First-principles data

[HSE06 on r2SCAN geometries] a-InGaZnO4 (cooling rate 3 K/ps), In atom (neighbours O at 2.09, 2.20, 2.25, 2.28 and 2.28 Å; nearest metal Ga at 3.07 Å; 2.06 Å from the defect) with the most spin in its sphere at an O vacancy (charge +1; the missing O was bonded to 3 In and 1 Zn; nearest metals In at 2.1 Å, Zn at 2.2 Å, In at 2.6 Å, In at 3.1 Å and In at 3.3 Å) (remark: not checked against measurements; a learned potential made the glass; it may ionize in a larger cell; this method's Ga and In couplings were 30 to 70% too small in two measured radicals; the isotropic part lacks core polarization; this form is never the stable one in HSE06): ¹¹⁵In isotropic hyperfine coupling constant = 2993 MHz, smallest-magnitude eigenvalue of the In-115 hyperfine matrix = 2951 MHz, second-strongest principal hyperfine coupling to the indium-115 nucleus = 2951 MHz, ¹¹⁵In HFCC (largest-magnitude principal component) = 3077 MHz